DFT results

Q: What does PBEsol give for W2Mo5 (space group #139)?
A: The density of states within about 0.4 eV of the Fermi level is 0.589 states/eV per atom.

Task: estimate the TM result for Ta2Nb3Ru5 (space group #10).
Answer: density of states within about 0.4 eV of the Fermi level 0.602 states/eV per atom

Task: estimate the LDA result for a neutral vacant arsenic site (VAs) in InGa2N2As (space group #44) (30-atom supercell).
Answer: density of states within about 0.4 eV of the Fermi level 0.117 states/eV per atom

Task: estimate the r2SCAN result for hafnium incorporated on the niobium sublattice (HfNb) (15-fold site) in Nb4Cu3 (space group #65) (on 1 of 16 sublattice sites).
Answer: density of states within about 0.4 eV of the Fermi level 0.849 states/eV per atom

Task: estimate the optB88-vdW result for Ta3Sn (space group #223).
Answer: density of states within about 0.4 eV of the Fermi level 1.037 states/eV per atom

Task: estimate the r2SCAN+SOC result for titanium incorporated on the scandium sublattice (TiSc) (11-fold site) in Sc4Pt2Zn (space group #166) (on 1 of 16 sublattice sites).
Answer: density of states within about 0.4 eV of the Fermi level 0.652 states/eV per atom

Q: What does HSE06 give for S substituting for O in La3BiO (space group R-3m) (1 in 9)?
A: The density of states within about 0.4 eV of the Fermi level is 0.868 states/eV per atom.

Task: estimate the PBEsol result for Pd5Zn (space group #12).
Answer: density of states within about 0.4 eV of the Fermi level 1.135 states/eV per atom, shear modulus (Hill average) 56.69 GPa, Young's modulus (Hill average) 154.8 GPa, Poisson's ratio (Hill average) 0.365, longitudinal speed of sound in a polycrystal 4.811 km/s and transverse speed of sound in a polycrystal 2.216 km/s